formula	symmetry	system	functional	remark	result
TiB2	P6/mmm	tungsten on the titanium site (WTi), rich conditions defined by equilibrium with the elemental solids or by vacancy formation energies falling to zero, other intermetallic or compound phases disregarded	PBEsol on r2SCAN geometries	not checked against measurements; may not be converged with the cell's size	W impurity formation energy in the Ti-rich limit, referenced to bulk W 2.01 eV; W impurity formation energy in the B-rich limit, referenced to bulk W -1.38 eV
a 4-layer stack of MoSe2 in AbA BcB CaC BcB stacking	-	sites lettered from the bottom, anions in capitals	HSE06 on r2SCAN+rVV10 geometries	not checked against measurements	atom-averaged electrostatic potential of layer 2 minus that of layer 1 (counting from the bottom) -38.8 mV; atom-averaged electrostatic potential of layer 3 minus that of layer 2 (counting from the bottom) -46.3 mV; atom-averaged electrostatic potential of layer 4 minus that of layer 3 (counting from the bottom) 36.9 mV
oxygen vacancy in amorphous Ga–Zn–O (Ga:Zn = 5:1)	-	sample #6, 174 atoms	r2SCAN	a learned potential made the glass; not checked against measurements; the RPA puts such levels lower in energy	depth of the thermodynamic transition level ε(+2/0) below the CBM, using the most stable site for each charge 0.10 eV
gaseous AlCl2(OSiH3)⁺	-	doublet, cation of: dichloro(siloxo)aluminium	ωB97X-D3(BJ)	-	centre-to-ligand Al–Cl distance 2.035 Å; Al–O distance 1.770 Å; angle between two Al–Cl bonds 135 °; smallest ∠(Cl–Al–O) 112 °; largest Cl–Al–O bond angle 113 °
cubic SrTiO3	Pm-3m	interstitial Co	r2SCAN with HSE06 band edges + a hydrogenic model with r2SCAN's band mass	a lower state may be missing; less sure for a partly filled d or f shell; the host's gap is unsure	(+1/0) donor level above the valence band 3.33 eV; (+1/0) donor level below the conduction band 0.00 eV
two-atom system of uncharged Lu and Tl in free space	-	lowest-lying state found, classical elastic scattering, repulsive part of the interaction, vs. relative kinetic energy	scalar-relativistic Hartree-Fock	not checked against measurements	MTCS at 100 eV 5.87 Å²; MTCS at 300 eV 3.77 Å²; MTCS at 1000 eV 2.22 Å²; MTCS at 3000 eV 1.30 Å²
elementary step Co(CO)2* + * → Co(CO)* + CO* on Co(0001)	-	-	RPBE//rev-vdW-DF2	-	activation energy from the adsorbed reactant 0.26 eV
low-density a-InGaZnO4 model with ρ = 4.75 g·cm⁻³	-	O atom (neighbours Ga at 1.82 Å (which has 4 O), Zn at 1.95 Å (4 O), In at 2.08 Å (5 O)), undefected host, quenched structure no. 4, broadening width 1 eV, energies corrected to reproduce the experimental peak in ZnO	r2SCAN with a full core hole	not checked against measurements; a learned potential made the glass	absolute height of the 1st of 3 peaks in the oxygen K-edge absorption spectrum 1.04 Mb; peak absorption cross section at the oxygen K edge (2nd peak out of 3) 0.73 Mb; photoabsorption cross-section σ at the 3rd of 3 O K-edge peaks 0.55 Mb
sphalerite-type Al0.75Sc0.25N with Gd occupying 4.17% of the cation sublattice	-	cell and ions relaxed to zero stress, single Al34Sc12Gd2N48 SQS cell	LDA	not checked against measurements	E − Ewz 109.3 meV per formula unit
gaseous BeCl	-	name: beryllium monochloride	binary-encounter-Bethe (BEB) theory on Hartree-Fock orbitals with an ωB97M-V threshold	not checked against measurements	electron-impact TICS at 10 eV 0.209 Å²; electron-impact TICS at 12 eV 0.492 Å²; electron-impact TICS at 15 eV 1.22 Å²; electron-impact TICS at 20 eV 2.63 Å²; electron-impact TICS at 30 eV 4.22 Å²; electron-impact TICS at 50 eV 5.27 Å²
aqueous conversion of [Ni(HO2)2(H2O)4] (octahedral, triplet, ligand bound by 2 O, protonated at O ×2) to [Ni(HO2)2(H2O)3] (square pyramidal, triplet, ligand bound by 2 O, protonated at O ×2)	-	balanced by liquid water; ligand, in any protonation state: peroxide	PBE0-D3(BJ)/SMD//B3LYP-D4 with no outer waters	not checked against measurements	standard Gibbs energy change (ΔG°, 25 °C) 3.9 kJ/mol
Pt monomer at a B step, the kind with triangular microfacets, on Pt(111)	-	-	transition-state theory on r2SCAN+rVV10 with PBEsol's prefactor	this method missed its lab check on barriers; the slab's magnetism may be an artefact	terrace hopping rate per path at 25 °C 8e+06 s⁻¹; terrace hopping rate per path at 100 °C 9.6e+07 s⁻¹; terrace hopping rate per path at 250 °C 1.6e+09 s⁻¹; terrace hopping rate per path at 400 °C 7.8e+09 s⁻¹
gas-phase reaction Al(tBu)3 + HF → Al(tBu)2F + isobutane	-	-	ωB97M-V//PBE0-D3(BJ)	not checked against measurements; the reactants first form a complex; the barrier from the reactants' complex may be much higher	one-step enthalpic barrier at 298 K, measured from the isolated reactants -31.1 kJ/mol; GTS − ΣG(separated reactants) at 298 K and 1 bar, one step 12 kJ/mol; GTS − ΣG(separated reactants) at 500 K and 1 bar, one step 42 kJ/mol; GTS − ΣG(separated reactants) at 700 K and 1 bar, one step 71 kJ/mol
bare Cu(111) surface	-	reaction Hf(NEtMe)4 → C12H31HfN4* + H* (by C-H scission; Hf(NEtMe)4 = tetrakis(ethylmethylamido)hafnium) at a full inhibitor layer of butanethiol (bound by BuSH → C4H9S* + ½ H2; 6.1 per nm²), less one molecule per cell,, 1.48 nm² periodic slab model	r2SCAN+rVV10	not checked against measurements; an unconfirmed saddle	ΔE‡ relative to the separated reactants 1.76 eV; barrier height measured from the adsorbed state 2.44 eV; transition-state destabilization by the inhibitor (positive if raised), inhibited minus uninhibited surface at their respective best sites 3.08 eV
sphalerite-type AlN with Sc occupying 16.7% of the cation sublattice	-	cell and ions relaxed to zero stress, single Al40Sc8N48 SQS cell	HSE06 on r2SCAN+rVV10 geometries	not checked against measurements	E − Ewz 80.3 meV per formula unit
amorphous In-Zn oxide (In:Zn = 1:5)	-	O atom (bonded to 5 Zn at 2.01 to 2.13 Å), defect-free, quenched sample 1	HSE06 on r2SCAN geometries	such values missed their lab check; a learned potential made the glass	¹⁷O C_Q -1.87 MHz